First-principles data

## NiGe2 (space group Pnnm)
r2SCAN+rVV10 results
mean atomic volume: 15.2 A^3/atom

## MgHg2ZnTe4 (space group R3m)
PET-OMAD-S (machine-learned potential) results
wavenumber of the lowest-lying optical phonon at the Brillouin zone centre (negative if imaginary): 13.65 cm-1

## YbPt2Si2 (space group I4/mmm)
MACE-MPA-0 (machine-learned potential) results
wavenumber of the lowest-lying optical phonon at the Brillouin zone centre (negative if imaginary): 73.03 cm-1

## CuMgP (space group No. 216)
MACE-MPA-0+D3(BJ) (machine-learned potential) results
bulk modulus B$_0$: 96 GPa